Calculated properties

Rh2Si [Pnma], 0.2 at.% excess Si | PBEsol + transition-state theory with r²SCAN vibrations (remark: the same calculation in r2SCAN missed its lab check on diffusion in compounds; a lower path may exist) | -d ln D/d(1/k_BT) at 300 °C, D being the net-transport (not tracer) diffusivity of Rh along b 1.68 eV | log₁₀ of the b-axis Rh diffusivity for net mass transport (not the tracer diffusivity) in cm²/s at 100 °C -25.8 | log₁₀ of the b-axis Rh diffusivity for net mass transport (not the tracer diffusivity) in cm²/s at 300 °C -18.0 | log₁₀ of the b-axis Rh diffusivity for net mass transport (not the tracer diffusivity) in cm²/s at 400 °C -15.8
RhSi [Pnma], stoichiometric crystal | r²SCAN + transition-state theory with r²SCAN vibrations (remark: this method missed its lab check on diffusion in compounds; a lower path may exist) | -d ln D/d(1/k_BT) at 300 °C, D being the net-transport (not tracer) diffusivity of Rh along b 4.21 eV | log₁₀ of the b-axis Rh diffusivity for net mass transport (not the tracer diffusivity) in cm²/s at 100 °C -56.4 | log₁₀ of the b-axis Rh diffusivity for net mass transport (not the tracer diffusivity) in cm²/s at 300 °C -36.6 | log₁₀ of the b-axis Rh diffusivity for net mass transport (not the tracer diffusivity) in cm²/s at 400 °C -31.1 | frequency factor D_0 of the rhodium net-transport diffusivity (not the tracer value), b-axis direction 2 cm²/s | activation volume for net-transport (non-tracer) diffusion of Rh along the b axis 0.34 atomic volumes